1. Ru2Rh3Pt4 intermetallic (space group C2/m), (100) slab, 5.5 Å film: HSEsol workfunction 5.12 eV